Computed values

Within r2SCAN meta-GGA, Ca2TiGeO6 in P21/c is found to have a formation energy from the elements of -2.98 eV atom⁻¹. A (001) slab of monoclinic K2Cu2ThS4 in C2/m, no. 12 was studied in r2SCAN meta-GGA, where its surface energy per unit area equals 0.29 J/m2. Within r2SCAN+rVV10, a neutral W vacancy in RuW2Se4 in P-1 is found to have a M_tot(with vacancy) − M_tot(pristine) of 0.00 Bohr magnetons. A (110) slab of orthorhombic Cs2NaAs in Cmcm, no. 63 was studied in r2SCAN+rVV10, where its surface energy per unit area equals 0.36 J/m2. Within r2SCANh, triclinic BiNb3O10 in P-1, no. 2 is found to have a magnetic moment per atom of 0.00 μB/atom. Within r2SCAN meta-GGA, trigonal MgPd2In2 in P-3m1, no. 164 is found to have a calculated band gap of 0.00 eV. tetragonal CsIn2AsSe2 in P-4m2, no. 115 was studied in r2SCAN+rVV10, where its magnetic moment per atom equals 0.00 μB/atom. Within r2SCAN meta-GGA, a (01-12) slab of rhombohedral ScNbFeAl3 in R-3m, no. 166 is found to have a surface energy per unit area of 1.78 J/m2.